Computed values

r2SCAN+rVV10 predicts that a ferroelectric Pca2_1 ZrO<sub>2</sub>(001) film sandwiched between Ti-terminated TiN(111) electrodes under short-circuit conditions (8 cation planes thick, rock-salt TiN strained to fit the film, abrupt single-domain model, polarization counted from cubic fluorite, polarized from bottom to top, with one O moved from the film's outermost layer into the electrode at the top interface, one per 80 Å², neutral cell, planes counted from the interface that the polarization points away from) (remark: not checked against measurements; an electrode reconstructed; the defect may be spread over several sites) has a DOS at the Fermi level in cation layer 7 of 0.14 per eV per cation and a DOS at the Fermi level in cation layer 8 of 0.32 per eV per cation.

r2SCAN+rVV10 gives the Pt(111)/wz-Al<sub>0.67</sub>Sc<sub>0.33</sub>N(0001)/Pt(111) heterostructure under short-circuit conditions (8 cation planes thick, ordered alloy with zigzag chains of the rarer cation, fcc Pt strained to fit the film, abrupt single-domain model, with Ru in place of the metal of the electrode's first plane at its top interface, polarized toward the top interface, planes counted from the interface that the polarization points away from) (remark: not checked against measurements) a DOS at the Fermi level in cation layer 7 of 0.0076 per eV per cation and a DOS at the Fermi level in cation layer 8 of 0.051 per eV per cation.